{"compound": "Cu located at the Σ5 (001) twist grain boundary of bcc Mo", "system": "one solute per 0.99 nm² of boundary area", "method": "DFT (r2SCAN)", "remark": "this method missed its lab check", "solute binding energy at the most stable site relative to a substitutional site in bulk Mo, negative if bound [eV]": -0.89}